## Li6CoCl8 (I4/mmm), nickel at the lithium position (Ni_Li), sublattice concentration 1/12
PBEsol results
lattice constant a: 7.121 Å
lattice constant c: 10.04 Å
mean distance from the doped site to its 6 nearest neighbours: 2.417 Å
change in volume per atom: -1.023 %

## InGaAsBi (R3m), (11-20) surface, 11.0 Å film
PBEsol results
ionization potential: 4.4 eV

## ZrTi3O8 (Cmmm), (100) surface, 9.9 Å film
PBE+U results
remark: doubtful: it includes the strain energy of another functional's geometry
surface energy: 0.8 J/m²

## ZrV2 (I41/amd), Hf substituting for Zr, under -1.2% of biaxial strain in the (001) plane, 12.5% Hf
vdW-DF2 results
density of states within about 0.4 eV of the Fermi level: 1.844 states/eV per atom

## (11-20)-oriented KYS2 surface (R-3m), 8.1 Å slab
PBEsol results
remark: doubtful: it includes the strain energy of another functional's geometry
surface energy: 0.7 J/m²

## Pb4Sn4S4TeSe3 (R3m)
PET-OMat-S (machine-learned potential) results
bulk modulus: 32 GPa

## InGa2N3 (P6_3mc), magnesium at the gallium position (Mg_Ga) (site 2 of 2), sublattice concentration 1/12
PBEsol results
substitution energy: 0.8 eV

## (10-10)-oriented w-BN surface, 6.6 Å slab
PBEsol results
surface energy: 0.4 J/m²

## hexagonal close-packed Ti, substitutional magnesium atom (Mg_Ti), x_Mg = 6.25%
r²SCAN results
density of states within about 0.4 eV of the Fermi level: 1.081 states/eV per atom

## Ta4CN (P-3m1), molybdenum at the tantalum position (Mo_Ta) (next to 3 C), sublattice concentration 1/16
r²SCAN results
remark: doubtful: it includes the strain energy of another functional's geometry
substitution energy: 1.0 eV

## Bi2Br3I3 (Cm), sheet, thickness of 2 layers
PBE results
remark: doubtful
electron affinity: 3.9 eV

## Li2Ga2SiGe (P-4m2), neutral germanium on the gallium site (Ge_Ga), pure-element reservoirs, 24-atom supercell
MACE-MPA-0 (machine-learned potential) results
formation energy: 0.5 eV